DFT results

With HSE06 hybrid DFT, we obtain for iron gallium sulfide (Fe₂Ga₂S₅) in No. 164 a theoretical E_g (monolayer) of 2.05 eV.